Crystal & Space group & Case & observed & Theory & Remark & Result \\
\hline
RhNi2Cu & Cmmm & - & - & DFT (LDA) & - & density 10.54 g/cm3; average distance from each atom to its closest neighbor 2.504 angstrom; lattice constant a 5.017 angstrom; b 7.033 angstrom; length of lattice vector c 2.534 angstrom; avg. NN distance at the Rh site (12 neighbors) 2.510 angstrom \\
Na2BaNCl & P4/mmm & - & - & DFT-PBEsol & - & density 3.235 g/cm3; average distance from each atom to its closest neighbor 2.612 angstrom; lattice constant a 4.683 angstrom; length of lattice vector c 5.449 angstrom; avg. NN distance at the Cl site (12 neighbors) 3.499 angstrom \\
Zr$_{2}$SrBaO$_{6}$ & I4/mmm, No. 139 & - & - & DFT-PBEsol & - & density 5.792 g/cm3; average distance from each atom to its closest neighbor 2.254 angstrom \\
CuScI3Br & Cm & - & - & PBE+D3(BJ) & - & density 5.110 g/cm3; average distance from each atom to its closest neighbor 2.695 angstrom; lattice constant a 13.49 angstrom; b 3.958 angstrom; length of lattice vector c 7.017 angstrom; cell angle beta (conventional cell) 99.17 degrees \\
InAlSb2 & P-4m2 & - & - & DFT-PBEsol & - & density 5.024 g/cm3; average distance from each atom to its closest neighbor 2.717 angstrom; lattice constant a 4.483 angstrom; avg. NN distance at the Al site (4 neighbors) 2.687 angstrom \\
Ga$_{2}$NAs & P$\bar{4}$m2, No. 115 & - & - & DFT-PBEsol & - & density 5.788 g/cm3; average distance from each atom to its closest neighbor 2.133 angstrom; lattice constant a 3.594 angstrom; length of lattice vector c 5.071 angstrom; avg. NN distance at the N site (4 neighbors) 2.056 angstrom \\
HfSi$_{3}$O$_{8}$ & P3, No. 143 & - & - & DFT-PBE & - & density 2.876 g/cm3; average distance from each atom to its closest neighbor 1.651 angstrom; length of lattice vector c 9.165 angstrom \\
Pd$_{2}$Te$_{2}$SeS & P3m1, No. 156 & P3m1 order with 12% unlike pairs & - & PBE+D3(BJ) & - & density 7.788 g/cm3; average distance from each atom to its closest neighbor 2.583 angstrom; lattice constant a 3.861 angstrom; length of lattice vector c 19.12 angstrom \\
CoCdC$_{2}$S$_{6}$ & R$\bar{3}$, No. 148 & - & - & DFT-PBE & - & density 3.709 g/cm3; average distance from each atom to its closest neighbor 1.877 angstrom; lattice constant a 5.698 angstrom; length of lattice vector c 18.52 angstrom; avg. NN distance at the Co site (6 neighbors) 2.324 angstrom \\
ordered Ga$_{0.5}$Al$_{0.5}$N & I4$_{1}$/amd, No. 141 & - & - & DFT-PBE & - & density 5.687 g/cm3; average distance from each atom to its closest neighbor 2.049 angstrom; lattice constant a 4.171 angstrom; length of lattice vector c 8.374 angstrom; avg. NN distance at the Ga site (6 neighbors) 2.108 angstrom \\
BiLiO$_{3}$ & R$\bar{3}$c, No. 167 & - & - & DFT-PBE & - & density 7.053 g/cm3; average distance from each atom to its closest neighbor 1.968 angstrom; lattice constant a 5.456 angstrom; length of lattice vector c 14.46 angstrom; avg. NN distance at the Bi site (6 neighbors) 2.139 angstrom \\
MgGeP$_{2}$ & Pna2$_{1}$, No. 33 & - & MgGeP2 (sphalerite, F-43m): density 2.92 g/cm³ (298 K, X-ray) & DFT (r2SCAN) & - & density 2.979 g/cm3; average distance from each atom to its closest neighbor 2.372 angstrom; lattice constant a 6.743 angstrom; b 8.110 angstrom; length of lattice vector c 6.478 angstrom; avg. NN distance at the P site (4 neighbors) 2.437 angstrom \\
B1 PbS & - & +1.5% uniaxial strain along [110] & unstrained PbS (cubic, Fm-3m): density 7500 kg/m³, or 7.5 g/cm³ (299 K) & DFT-PBE & - & density 7.288 g/cm3; average distance from each atom to its closest neighbor 3.001 angstrom; shortest Pb nearest-neighbour distance 3.001 angstrom; distance from Pb to its farthest first-shell neighbor 3.014 angstrom; average transverse strain -0.453 % \\
Zn2TiMnO6 & P4/mmm & - & - & DFT (LDA) & not the ground state & density 5.405 g/cm3; average distance from each atom to its closest neighbor 1.966 angstrom; lattice constant a 3.711 angstrom; length of lattice vector c 7.353 angstrom; avg. NN distance at the Zn site (12 neighbors) 2.617 angstrom \\
L12 PtNi3 & Pm-3m & - & - & DFT-PBE & doubtful & density 12.62 g/cm3 \\
TaBiSe$_{4}$ & I4$_{1}$/amd, No. 141 & - & - & DFT-PBE & - & density 3.173 g/cm3; average distance from each atom to its closest neighbor 2.488 angstrom; lattice constant a 14.43 angstrom; length of lattice vector c 7.098 angstrom; minimum Bi–neighbor distance d$_{min}$ 2.825 angstrom \\